When MnPd3Pt3 in R-3 is calculated with r2SCAN meta-GGA, the Mn-projected spin moment magnitude from a calculation with spin-orbit coupling is 4.12 Bohr magnetons.